Computed values

TiCu₂Au (Fm-3m) / DFT-r2SCAN / shear modulus: 52.1 GPa / Young's modulus: 142 GPa / Poisson ratio: 0.36 / density: 11.1 g/cm³ / hydrostatic bulk modulus: 169 GPa / universal anisotropy index: 6.8
Eu₄OBr₆ (P6₃mc) / r2SCAN+rVV10 / shear modulus: 15.6 GPa / Young's modulus: 41.3 GPa / Poisson ratio: 0.32 / density: 6.02 g/cm³ / hydrostatic bulk modulus: 37.8 GPa / universal anisotropy index: 0.04
V₅Mo₄Ru (P4/mmm) / DFT-r2SCAN / shear modulus: 80.5 GPa / Young's modulus: 218 GPa / Poisson ratio: 0.35 / density: 8.71 g/cm³ / hydrostatic bulk modulus: 246 GPa / universal anisotropy index: 1.1
Sc₅NbGa₆ (C2/m) / DFT-r2SCAN / shear modulus: 47.8 GPa / Young's modulus: 122 GPa / Poisson ratio: 0.28 / density: 5.63 g/cm³ / hydrostatic bulk modulus: 90.7 GPa / universal anisotropy index: 1.5
PdCd (P4/mmm) / DFT-r2SCAN / shear modulus: 46.4 GPa / Young's modulus: 124 GPa / Poisson ratio: 0.34 / density: 10.7 g/cm³ / hydrostatic bulk modulus: 129 GPa / universal anisotropy index: 1.0
MnCrGeO₆ (P4₂nm) / r2SCAN+U / shear modulus: 126 GPa / Young's modulus: 325 GPa / Poisson ratio: 0.29 / density: 5.44 g/cm³ / hydrostatic bulk modulus: 250 GPa / universal anisotropy index: 1.4
Li₂MgSi (P-43m) / DFT-r2SCAN / shear modulus: 42.5 GPa / Young's modulus: 98.0 GPa / Poisson ratio: 0.15 / density: 1.72 g/cm³ / hydrostatic bulk modulus: 46.9 GPa / universal anisotropy index: 1.1
CuZnGa₂ (P2₁/m) / DFT-r2SCAN / shear modulus: 17.5 GPa / Young's modulus: 49.2 GPa / Poisson ratio: 0.41 / density: 7.28 g/cm³ / hydrostatic bulk modulus: 88.0 GPa / universal anisotropy index: 23
cubic Sr₂ZnMoO₆ / DFT-r2SCAN / shear modulus: 72.6 GPa / Young's modulus: 188 GPa / Poisson ratio: 0.29 / density: 5.77 g/cm³ / hydrostatic bulk modulus: 152 GPa / universal anisotropy index: 0.09
Co₈Cu (I4/mmm) / DFT-r2SCAN / shear modulus: 91.9 GPa / Young's modulus: 240 GPa / Poisson ratio: 0.30 / density: 9.06 g/cm³ / hydrostatic bulk modulus: 204 GPa / universal anisotropy index: 2.0
LaRh₄Sn₆ (I-42m) / DFT-r2SCAN / shear modulus: 54.7 GPa / Young's modulus: 142 GPa / Poisson ratio: 0.30 / density: 8.83 g/cm³ / hydrostatic bulk modulus: 116 GPa / universal anisotropy index: 0.39
VCr2Ru5 (Fmm2) / DFT-r2SCAN / shear modulus: 114 GPa / Young's modulus: 297 GPa / Poisson ratio: 0.30 / density: 10.3 g/cm³ / hydrostatic bulk modulus: 252 GPa / universal anisotropy index: 0.15